WC run on CrTaO4 (Pmn2_1), (100) surface, 7.6 Å thin film finished: largest atomic spin magnetic moment = 2.881 μ_B